r2SCAN predicts that Cu$_{Bi}$ (site 2 of 2) in rhombohedral BaBiO$_3$ [R$\bar{3}$] (sublattice concentration 1/6) has a substitution energy E$_{sub}$ of 1.92 eV.
PBEsol gives Hg substituting for Ag in Mg3La4Ag [P4/mmm] (1 in 4) a substitution energy E$_{sub}$ of -0.61 eV.